First-principles data

At the DFT-LDA level, Cd8S6TeSe [Pm] shows an E_f of -0.60 eV atom⁻¹. At the DFT (PBEsol) level, V2HfO4 [Imma] shows an E_f of -2.49 eV atom⁻¹. At the MACE-MPA-0 (machine-learned potential) level, Sb3O4I [P4/mmm] shows an E_f of -1.22 eV atom⁻¹. According to r2SCAN meta-GGA, SrRuNiO6 [P312] has an E_f of -1.48 eV atom⁻¹. According to r2SCAN meta-GGA, Zn2HgMgSe4 [P3m1] has an E_f of -0.82 eV atom⁻¹. According to WC, AlGa3P2As2 [R3m] (remark: doubtful: it includes the strain energy of another functional's geometry) has an E_f of -0.39 eV atom⁻¹. At the WC level, Zn2RhScLa2 [I4/mmm] (remark: doubtful: it includes the strain energy of another functional's geometry) shows an E_f of -0.34 eV atom⁻¹. According to DFT-LDA, GeBi4STe6 [P-3m1] has an E_f of -0.24 eV atom⁻¹. According to r2SCAN meta-GGA, Al3InB2Sb6 [P3m1] has an E_f of 0.13 eV atom⁻¹. At the HSE06 hybrid DFT level, AgY4La [P4/mmm] shows an E_f of -0.07 eV atom⁻¹. At the PBEsol+D3(BJ) level, RbAg2CuS2 [I4/mmm] shows an E_f of -0.31 eV atom⁻¹. According to r²SCAN-L, ordered HfIn0.5Ga0.5 [P4/mmm] has an E_f of -0.29 eV atom⁻¹. At the r²SCAN+SOC level, Ca2PSb2 [Immm] shows an E_f of -0.83 eV atom⁻¹. According to DFT (PBEsol), RbSbO2 [C2/c] has an E_f of -1.58 eV atom⁻¹. At the r2SCAN meta-GGA level, SnZrSiGeO7 [P1] shows an E_f of -2.52 eV atom⁻¹. According to HSE06 hybrid DFT, Zn2Ag2Ca [I4/mmm] has an E_f of -0.17 eV atom⁻¹. At the MS0 level, V2HfSrO8 [P-3m1] (remark: doubtful: it includes the strain energy of another functional's geometry) shows an E_f of -3.00 eV atom⁻¹. As measured, AgGaS2 (I-42d) has a formation enthalpy of -302.8 kJ/mol (298 K, EMF). At the rSCAN level, tetragonal AGS shows an E_f of -0.65 eV atom⁻¹. At the PET-MAD-S 1.6 (machine-learned potential) level, GaIn2La3 [P-3m1] shows an E_f of -0.60 eV atom⁻¹. At the HSE06+D3(BJ) level, MoZrS4 [Pm] shows an E_f of -1.22 eV atom⁻¹. At the optB86b-vdW level, Li2SrSiS4 [I-42m] shows an E_f of -1.54 eV atom⁻¹. According to r²SCAN+rVV10, Mo3WS12 [P4] (remark: doubtful: it includes the strain energy of another functional's geometry) has an E_f of -0.48 eV atom⁻¹. At the DFT (PBEsol) level, PdCs2S2 [Immm] shows an E_f of -0.95 eV atom⁻¹. At the DFT (PBEsol) level, Al2Na2PoTe3 [Fmm2] shows an E_f of -0.60 eV atom⁻¹.